Simulation summary

[ωB97X-D3(BJ)] gas-phase reaction Ru(cyclo[CHCHCHCHN])(EtCp) + SiF(OSiH3)3 → Ru(EtCp)F + Si(OSiH3)3(cyclo[NCHCHCHCH]), second reactant: a molecular model of a fluoride; surface modeled: silica: reaction entropy ΔS_r (298 K, 1 bar) = 38.4 J/(mol K), ΔZPVE from reactants to products = -4.0 kJ mol⁻¹
[r²SCAN+rVV10] otherwise clean Si(001)-2×1 with one P atom in the nearest like top site not bonded to the site, reaction SiH2* → SiH* + H* (decomposition of an adsorbed fragment; the group's H moves to a surface Si atom that is two bonds from its site) bridging the two atoms of one dimer (Si and Si), 2.36 nm² cell: change in activation barrier due to zero-point energy = -0.10 eV, zero-point vibrational energy (ZPVE) correction to the reaction energy = -0.02 eV
[DFT (PBEsol)] H-terminated Si0.5Ge0.5(100)-(2×1) (one H per dimer atom), band of the rock of CH3 bonded to N (mixed with the antisymmetric deformation of CH3 bonded to N; the highest in wavenumber of 3 such; 3 modes per cell) at the reacting site after the step Si-H* + Hf(NMe2)4 → Si-Hf(NMe2)3* + HNMe2, 1.2 nm² cell (remark: not checked against measurements; one random arrangement of the alloy; the product may have lower forms; rough, from few k-points): per-cell infrared absorption intensity summed over x and y in the surface plane = 150 km/mol
[r²SCAN+rVV10] wurtzite AlN alloyed with Sc at 16.7% of the cation sites, (0001) film at -2% biaxial strain, one quasi-random Al40Sc8N48 cell (remark: not checked against measurements): cell parameter a = 3.116 Å, c = 5.080 Å
[ωB97M-V//r²SCAN+rVV10] SiMe3F adsorbed on hydroxylated anatase TiO2(001), with 4.7 terminal OH per nm², coverage 0.78 per nm², intact (remark: not checked against measurements; the real surface's reconstruction is left out): electronic adsorption energy ΔE_ads, exothermic negative = -0.63 eV
[harmonic transition-state theory on optB88-vdW//rev-vdW-DF2] reaction Sc(Me-amd)3* → Sc(CH3NC(CH3)NCH2)(Me-amd)2* + H* on Al/Sc-terminated Al3Sc(111), Me-amd: N,N'-dimethylacetamidinate (remark: the same calculation in rev-vdW-DF2 missed its lab check on barriers): log₁₀ of the forward rate constant k_f (s⁻¹) at 200 °C = 4.8, log₁₀ of the forward rate constant k_f (s⁻¹) at 300 °C = 6.3, log₁₀ of the forward rate constant k_f (s⁻¹) at 400 °C = 7.3, log10 of the reverse reaction rate per site in s⁻¹ at unit coverages and 300 °C = 4.0, log10 of the reactive sticking coefficient at 300 °C = 0.0
[r²SCAN+rVV10//rev-vdW-DF2] the reaction CpH* → (Cp)* + H* on Si-terminated NbSi2(10-12) (remark: the same calculation in rev-vdW-DF2 missed its lab check; the surface itself rearranges): activation barrier relative to the adsorbed reactant = 1.00 eV, TS energy vs. gas-phase reactant = -0.60 eV
[r²SCAN+rVV10] stepped (000-1) surface of 4H-SiC (bilayer step height), all other surface sites capped by H, reaction SiCl4(g) → SiCl3* + Cl* (dissociative adsorption) at two neighbouring atoms of a step's edge (bare Si and bare Si), 2.62 nm² cell (remark: its electronic state is in doubt): difference in zero-point energy between the transition state and the adsorbed state = -0.03 eV
[harmonic transition-state theory on rev-vdW-DF2] Al(CH3)2I* fragmentation step giving Al(CH3)I* + CH3* on an Mo(110) slab (remark: this method missed its lab check on barriers; an adsorbate has partly split; a pose with a barely broken bond is lower; no saddle was found on the path; a reactant or product has no intact minimum; further bonds break past the saddle): log10 of the reverse reaction rate per site in s⁻¹ at unit coverages and 300 °C = -9.1
[transition-state theory on r²SCAN+rVV10] standard-density a-SiO2 network prepared by the bond-switch technique, one CH4 molecule, at one cell's bottleneck, in a ring of 7 Si and 7 O atoms, centred 2.22 Å from the nearest atom of the undisturbed glass, closest contact H to O 2.11 Å (remark: not checked against measurements; the glass is a bond-switching model; uncertain by an order of magnitude or more; a real film may be far more permeable): common logarithm of that cell's permeation coefficient in mol/(m s Pa) for a dilute gas at 25 °C = -46.9, common logarithm of that cell's permeation coefficient in mol/(m s Pa) for a dilute gas at 200 °C = -35.3, common logarithm of that cell's permeation coefficient in mol/(m s Pa) for a dilute gas at 400 °C = -29.4, common logarithm of that cell's permeation coefficient in mol/(m s Pa) for a dilute gas at 900 °C = -23.4
[r²SCAN-D4//ωB97X-D3(BJ)] gas-phase dissociative electron attachment e⁻ + Si(NMe2)4 → Si(NMe2)3 + NMe2⁻ (remark: not checked against measurements): thermodynamic threshold energy at 0 K = 3.40 eV
[HSE06 hybrid DFT] C (space group Fd-3m), O on C's site, charge -1, spin 1/2, about Cs symmetry: total carbon spin population = 0.90 electrons, total oxygen spin population = 0.10 electrons
[rev-vdW-DF2] H adatom on Ir(111) precovered with 7.8 NH per nm², 1.03 nm² cell: nearest surface Ir distance from adsorbate H = 1.61 Å
[r²SCAN-D4//ωB97X-D3(BJ)] the gas-phase dissociative ionization e⁻ + (CF3)2CO → CF3C(O)CF2⁺ + F + 2 e⁻, parent molecule: hexafluoroacetone: thermodynamic threshold energy at 0 K = 14.19 eV
[DFT-LDA] polar Pca2₁ phase of Hf0.5Zr0.5O2 with 6.25 cat.% Ti, (111) film at +1% biaxial strain, one quasi-random Hf15Zr15Ti2O64 cell, uniform polarization reversal through the tetragonal structure (remark: not checked against measurements): polarization reversal barrier = 54.7 meV per formula unit, energy of the switched state referenced to the as-built state, dopants staying on the same sites = 3.0 meV per formula unit, half of the polarisation reversal 2P_s along the c-axis = 54.6 μC/cm2
[r²SCAN+rVV10//rev-vdW-DF2] the reaction Mo(NH2)I2* → Mo(HI)(NH)I* on Mo/N-terminated β-Mo2N(001) (remark: this method puts whole depositions too far uphill; the program warned about an electronic state): energy of reaction with all species adsorbed separately = 2.46 eV
[PBEsol on r²SCAN+rVV10 geometries] free-standing (110) slab of monoclinic (P21/c) ZrO2 with 8 cation layers, with 3 × (O replaced by NH) on each face per 39 Å² cell (remark: not checked against measurements): specific surface energy (mean of both faces, relative to the crystal and free NH3 and H2O at 0 K) = 2.66 J/m², energy with respect to the bulk monoclinic (P21/c) phase and isolated NH3 and H2O molecules at 0 K = 800.6 meV per cation, formation energy per NH replacing one O of the pristine slab, using NH3 and producing H2O (negative if favorable) = 1.034 eV
[PBEsol on r²SCAN geometries] AlRu (space group Pm-3m, #221), substitutional Au impurity at the Al site (Au_{Al}) (remark: not checked against measurements): heat of solution of gold (references: bulk Au and bulk Al) = 2.58 eV
[HSE06 on r²SCAN geometries] a-Ga2O3, Ga atom (bonded to 4 O; 3.34 Å from the defect) at an O vacancy holding two H (charge +2; as one H on metal and a hydroxyl; the missing O was bonded to 3 Ga; nearest metals Ga at 1.8 Å, Ga at 1.9 Å, Ga at 2.4 Å, Ga at 3.1 Å and Ga at 3.5 Å) (remark: such values missed their lab check; a learned potential made the glass): nuclear quadrupole coupling constant C_Q of ⁷¹Ga = -18.6 MHz
[B3LYP-D4/C-PCM with no outer waters] aqueous [AuBr4]⁻, square planar, singlet: highest vibrational wavenumber in the harmonic approximation = 230 cm-1
[LAK + Boltzmann transport with a constant relaxation time] AuScGe (space group P6_3mc, #186), r2SCAN structure (remark: the same calculation in r2SCAN missed its lab check on Hall coefficients for a constant mean free path; a component's sign depends on the scattering that is assumed): ordinary Hall coefficient for B ∥ a and ω_cτ ≪ 1 at 295 K (R_H < 0 for electrons) = 198 ×10⁻¹⁰ m³/C, low-field ordinary R_H (295 K, H ∥ c) = 294 ×10⁻¹⁰ m³/C, ordinary R_H at 295 K (low-field limit, directional average, negative if electron-like) = 230 ×10⁻¹⁰ m³/C
[transition-state theory on r²SCAN+rVV10] amorphous Al2O3 with 7.2 OH per nm², phenylphosphonic acid adsorbed, 1.11 nm² cell (remark: not checked against measurements; includes a surface proton's move; one patch of a glass that a learned potential made; the slab has a lower form): k_B T² d ln k_des/dT for molecular desorption at 250 °C = 2.53 eV, log10 of the prefactor of molecular desorption in s⁻¹ at 250 °C = 20.5, log10 of the rate coefficient for molecular desorption in s⁻¹ at 150 °C = -9.6, log10 of the rate coefficient for molecular desorption in s⁻¹ at 250 °C = -3.8, log10 of the rate coefficient for molecular desorption in s⁻¹ at 350 °C = 0.1, log10 of the rate coefficient for molecular desorption in s⁻¹ at 450 °C = 2.9
[rev-vdW-DF2//r²SCAN+rVV10] atomic O adsorbed on fluorinated wurtzite ZnO(10-10), with 11.9 F per nm², coverage 0.75 per nm² (remark: not checked against measurements; the surface is metastable, as it has a lower form; a bond of the surface opens): electronic adsorption energy ΔE_ads, exothermic negative = -2.33 eV, adsorption energy relative to ½ O2 = 0.75 eV
[harmonic transition-state theory on r²SCAN+rVV10//rev-vdW-DF2] the reaction AlH(N(CH3)3)* → Al(N(CH3)3)* + H* on Al-terminated θ-CuAl2(001) (remark: the same calculation in rev-vdW-DF2 missed its lab check on barriers; the surface itself rearranges): log₁₀ of the forward rate constant k_f (s⁻¹) at 200 °C = 7.5, log₁₀ of the forward rate constant k_f (s⁻¹) at 300 °C = 8.4, log₁₀ of the forward rate constant k_f (s⁻¹) at 400 °C = 9.1, log10 of the reverse reaction rate per site in s⁻¹ at unit coverages and 300 °C = 10.3